When a Σ5(310) grain boundary in Cu with S in hole 1 is calculated with LDA (CP2K, unrelaxed, minimal basis), the specific resistance is 0.7423 fΩ m². When a (10-12) grain boundary in Ru with S substituted at both the large- and small-volume sites (2× supercell) is calculated with r2SCAN (our DFT code, on a learned potential's structure), the specific resistance is 0.898 fΩ m².